- tetragonal HfSiO₄ (space group I4₁/amd), Ti–vacancy complex (Ti_{Hf}–V_{O}), lowest formation energy configuration for each q: r2SCAN (remark: not checked against measurements) lowest eigenvalue of the elastic dipole tensor in charge state 0 (positive for lattice expansion) -16.9 eV, intermediate eigenvalue of the elastic dipole tensor in charge state 0 (positive for lattice expansion) -12.3 eV, largest eigenvalue of the defect force-dipole tensor at charge 0 (positive when the defect expands the lattice) -12.1 eV
- aqueous conversion of [CrO2(C2O4)(H2O)] (distorted trigonal bipyramidal, singlet, ligand bound by 2 carboxyl O) to [CrO2(C2HO4)(OH)] (tetrahedral, singlet, ligand bound by 1 carboxyl O, protonated at carboxyl O), balanced by liquid water; ligand, in any protonation state: oxalate: PBE0-D3(BJ)/SMD//B3LYP-D4 with no outer waters (remark: not checked against measurements) standard Gibbs energy change (ΔG°, 25 °C) -0.6 kJ/mol
- diamond cubic Si, In–Cr complex (In_{Si}–Crᵢ), charge +1, spin 2, about Cs symmetry, nucleus: Si with 4 Si at 2.32 to 2.42 Å and 1 Cr at 2.52 Å, 2.52 Å from the atom with the most spin, mean of 2 alike: r²SCAN on HSE06 geometries (remark: the isotropic part lacks core polarization) A_iso(²⁹Si) 7.34 MHz, axial component b of the ²⁹Si hyperfine tensor (A∥ = a + 2b) 1.15 MHz
- zinc blende GaSb (space group F4̄3m), Ar at an interstitial site: r²SCAN+rVV10 with HSE06 band edges (remark: a lower state may be missing) only thermodynamically stable charge state 0.00 e